Simulation summary

With rev-vdW-DF2, we obtain for the band of the O-H stretch of weakly hydrogen-bonded OH bonded to Hf and Si (one mode per cell) at the reacting site after the step Ga-O-H* + HfCl4 → Ga-O-HfCl3* + HCl (earlier: GaMe3 binds at O-H and loses Me as CH4, then H2O replaces the grafted group's Me with OH, releasing CH4 (twice)) on α-cristobalite SiO2(101) with 4.9 single silanols per nm² (1.6 nm² cell) (remark: the product may have lower forms) an average bond length for the stretching mode of 0.990 Å.
Calculations on the band of the Ge-N stretch of N bonded to two C and Ge (the higher in wavenumber of 2 such; one mode per cell) at the reacting site after the step Hf(NEtMe)4 → Hf(NEtMe)3* + NEtMe* on bare Ge(100), with buckled dimers (p(2×2)) (1.3 nm² cell) with PBEsol (remark: another conformer than in r2SCAN+rVV10; the product may have lower forms) yield an average bond length for the stretching mode of 1.880 Å.
Calculations on the band of the antisymmetric Al-N stretch of NH bonded to three Al (one mode per cell) at the reacting site after the step O-H* + HfCl4 → O-HfCl3* + HCl on OH/H-terminated AlN(10-10) (one OH on each surface Al, one H on each surface N) (cell area 0.9 nm²) with rev-vdW-DF2 (remark: the product may have lower forms) yield an average bond length for the stretching mode of 1.884 Å.
Calculations on the band of the Hf-Cl stretch of Cl bonded to Hf (2 modes per cell) at the reacting site after the step O-HfCl3* + H2O → O-HfCl2(OH)* + HCl (earlier: HfCl4 binds at O-H and loses Cl as HCl) on hydroxyl-terminated monoclinic HfO2(-111) with 2.3 terminal and 2.3 bridged OH per nm² (cell area 1.3 nm²) with rev-vdW-DF2 (remark: the product may have lower forms) yield an average bond length for the stretching mode of 2.358 Å.
With r2SCAN+rVV10, we obtain for the band of the Si-H stretch of SiH3 bonded to Si (one mode per cell) at the reacting site after the step Si2H6(g) → Si2H5* + H* (at two neighbouring top atoms (bare Si and bare Si)) on Si(111) surface with all other sites capped by H (cell area 1.2 nm²) (remark: the product may have lower forms) an average bond length for the stretching mode of 1.484 Å and an interatomic force constant along the bond axis, from the Cartesian Hessian of 16.7 eV/Å².
With PBEsol, we obtain for the band of the antisymmetric N-H stretch of weakly hydrogen-bonded NH2 bonded to Si (3 modes per cell) at the reacting site before the step N-H* + Mo(NtBu)2(NMe2)2 → N-Mo(NtBu)2(NMe2)* + HNMe2 on β-Si3N4(0001) surface terminated with 6.0 NH2 and 6.0 NH per nm² (cell area 1.5 nm²) an average bond length for the stretching mode of 1.023 Å.
With rev-vdW-DF2, we obtain for the band of the antisymmetric C-H stretch of CH3 bonded to Si (the lower in wavenumber of 2 such; one mode per cell) at the reacting site after the step O-H* + O-SiMe2(NMe2)* → (O)2SiMe2* + HNMe2 (earlier: SiMe2(NMe2)2 binds at O-H and loses NMe2 as HNMe2) on amorphous InGaZnO4 with 6.9 OH per nm² (1.2 nm² cell) (remark: one small patch, and a learned potential made the glass; the product may have lower forms) an average bond length for the stretching mode of 1.106 Å.
With PBEsol, we obtain for the band of the O-H stretch of weakly hydrogen-bonded OH bonded to two Al (the lower in wavenumber of 2 such; one mode per cell) at the reacting site before the step O-SiMe3* + ZnEt2 → O-ZnEt* + SiMe3Et (earlier: SiMe3(NMe2) binds at O-H and loses NMe2 as HNMe2) on hydroxylated α-Al2O3(0001), with 15.3 bridging OH per nm² (1.4 nm² cell) an average bond length for the stretching mode of 0.969 Å.
With PBEsol, we obtain for the band of the S-H stretch of hydrogen-bonded SH2 bonded to Zn (the lower in wavenumber of 2 such; one mode per cell) at the reacting site after the step S-H* + MoO2Cl2 → S-MoO2Cl* + HCl on mixed adlayer of H2S, SH and H on sphalerite-structure ZnS(110), formed by adsorbing one molecule per top-layer Zn and dissociating a third of the molecules (cell area 1.2 nm²) (remark: the product may have lower forms) an average bond length for the stretching mode of 1.400 Å.
With r2SCAN+rVV10, we obtain for the band of the symmetric C-H stretch of CH3 bonded to Si (3 modes per cell) at the reacting site after the step SiMe3(NMe2) → SiMe3* + NMe2* on adsorbate-free Au(111) (cell area 1.2 nm²) (remark: the real surface's full reconstruction is left out; the product may have lower forms) an average bond length for the stretching mode of 1.096 Å and an interatomic force constant along the bond axis, from the Cartesian Hessian of 29.6 eV/Å².
Calculations on the band of the Ir-C stretch of CH2 bonded to C and Ir (one mode per cell) at the reacting site after the step ZnEt2 → ZnEt* + Et* on adsorbate-free Ir(111) (cell area 1.0 nm²) with PBEsol (remark: the product may have lower forms) yield an average bond length for the stretching mode of 2.118 Å.
With r2SCAN+rVV10, we obtain for the band of the antisymmetric N-H stretch of weakly hydrogen-bonded NH2 bonded to Ga (one mode per cell) at the reacting site after the step N-H* + HfCl4 → N-HfCl3* + HCl on NH2/H-terminated GaN(10-10) (one NH2 on each surface Ga, one H on each surface N) (cell area 1.0 nm²) (remark: the product may have lower forms) an average bond length for the stretching mode of 1.016 Å, an interatomic force constant along the bond axis, from the Cartesian Hessian of 40.5 eV/Å² and a H-bond contact distance between H and Cl of 2.66 Å.
With PBEsol, we obtain for the band of the symmetric C-H stretch of CH3 bonded to Si (3 modes per cell) at the reacting site after the step SiMe3(NMe2) → SiMe3* + NMe2* on clean InAs(110) slab (cell area 1.6 nm²) (remark: the product may have lower forms) an average bond length for the stretching mode of 1.105 Å.
Calculations on the band of the antisymmetric C-H stretch of CH3 bonded to C (4 modes per cell) at the reacting site before the step ZnEt* → Zn* + Et* (earlier: ZnEt2 dissociates at its bond to Et) on adsorbate-free Ru(0001) (cell area 1.0 nm²) with rev-vdW-DF2 yield an average bond length for the stretching mode of 1.103 Å.